Calculated properties

1. the reaction Al(CH3CH(CH2)CH3)2* + RuF5* → Al(CH3CH(CH2)CH3)2F* + RuF4* on Al-terminated RuAl(100): rev-vdW-DF2 (remark: this method missed its lab check; a lower minimum lies just before the saddle; only an estimate, as no saddle converged) ΔE‡ from the separately adsorbed reactants 0.22 eV